oxygen vacancy near the interface of nitridation-treated SiO2 on the polar surfaces of 4H-SiC, d = 1.5 Å into a-SiO2 from interface #2, 4H-SiC(000-1) (C face)/SiO2 (nitrided), site CN = 2 (to Si) / TASK (remark: one site in one model; shallow levels aren't counted) / stable charge state in the p-type limit (EF at the top of the 4H-SiC valence band): 2 e / q at EF = E_CBM (4H-SiC): 0.00 e